Within HSE06, Mn substituting for Mo in Nb3Mo (Fm-3m) (1 in 8) is found to have a density of states within about 0.4 eV of the Fermi level of 0.884 states/eV per atom.
Zn$_{\mathrm{Ir}}^{0}$ in cubic ZrIr$_{2}$Zn (No. 225) (32-atom host supercell) was studied in HSE06, where its density of states within about 0.4 eV of the Fermi level equals 0.156 states/eV per atom.